First-principles data

Compound  System  Functional  Remark  Isotropic ¹¹⁹Sn hyperfine coupling a [MHz]  Axial ¹¹⁹Sn hyperfine coupling b (A∥ = a + 2b) [MHz]
rutile tin dioxide  In_Sn, charge +1, spin 1, about C2v symmetry, nucleus: Sn with 6 O at 2.04 to 2.07 Å, 4.76 Å from the atom with the most spin, mean of 2 alike  PBEsol on HSE06 geometries  not a gapped ground state in this method; the isotropic part lacks core polarization  14.7  0.16